Computed values

crystal  case  functional  DOS near E_F (about ±0.2 eV) [states/eV per atom]  average electron speed at the Fermi level [10⁵ m/s]  energy difference ΔE with respect to the unstrained lattice [meV per atom]  shear stress [GPa]
alpha-NbPd3  applied [001]–[110] shear of +3.6%  DFT-PBEsol  0.463  4.588  7.437  4.432